Crystal & Space group & System & Method & Remark & Formation energy from the elements [eV per atom] & experiment \\
\hline
SiO2 & P1 & - & hybrid DFT (HSE06) & - & -2.94 & SiO2 (amorphous, glass): formation enthalpy = -903.49 kJ/mol \\
HfTa2Co4Ge2Si2 & Immm & - & N12 & doubtful: it includes the strain energy of another functional's geometry & -0.77 & - \\
padmaite (PdBiSe) & - & - & DFT (r2SCAN) & - & -0.41 & - \\
Al$_{3}$GaTi$_{2}$O$_{10}$ & Cm, #8 & - & DFT (r2SCAN) & - & -3.14 & - \\
Sn$_{4}$TeS$_{7}$ & P3m1, #156 & 2D slab, 1 ML & DFT (LDA) & - & -0.37 & - \\
Nb$_{4}$Co$_{6}$SiGe & P$\bar{6}$m2, #187 & - & DFT (PBEsol) & - & -0.46 & - \\
magnesium carbodiimide & P6$_{3}$/mmc, #194 & - & DFT (r2SCAN) & - & -0.78 & MgCN2 (R-3m): formation enthalpy = -61 kcal/mol, or -0.661 eV/atom (298 K) \\
Ag2Al2STe3 & C2 & - & hybrid DFT (HSE06) & - & -0.58 & - \\